Q: What does r2SCAN+rVV10 give for a surface O atom (bonded to H and Si, and to Ru of the adsorbate; 0.3 Å below the adsorbate-free surface's top heavy atom) beside the adsorbed product of the step O-Ru(C5H5)* + H2 → O-RuH* + CpH (earlier: RuCp2 binds at O-H and loses Cp as CpH) on α-cristobalite SiO2(101) slab with single (Q3) silanols at a coverage of 4.9 nm⁻² (surface concentration Γ = 0.61 nm⁻²) (remark: the product may have lower forms)?
A: The internuclear distance of the oxygen-hydrogen bond is 0.97 Å, the internuclear distance of the oxygen-silicon bond is 1.67 Å and the length of the O-Ru bond to the adsorbed species is 2.19 Å.

Q: What does r2SCAN+rVV10 give for a surface O atom (bonded to H and 2 Hf, and to Hf of the adsorbate; donating an H bond to O; 2.6 Å below the adsorbate-free surface's top heavy atom) beside intact adsorbed Hf(OMe)4 on amorphous HfO2 with 6.7 OH groups/nm² (surface concentration Γ = 0.84 nm⁻²) (remark: one small patch, and a learned potential made the glass)?
A: The internuclear distance of the oxygen-hydrogen bond is 1.05 Å, the minimum O–Hf bond length is 2.09 Å, the longest O–Hf bond is 2.29 Å, the length of the O-Hf bond to the adsorbed species is 2.32 Å and the H-bond distance between its own H and the accepting O atom is 1.40 Å.

Task: estimate the r2SCAN+rVV10 result for an O atom (bonded to H and C) of intact adsorbed acetic acid on Al2O3(0001) (α phase, clean surface) (surface concentration Γ = 0.73 nm⁻²) (remark: at best metastable, as a reacted form is lower).
Answer: internuclear distance of the oxygen-hydrogen bond 0.97 Å, internuclear distance of the oxygen-carbon bond 1.32 Å and Δz above the uppermost heavy atom of the adsorbate-free surface 4.3 Å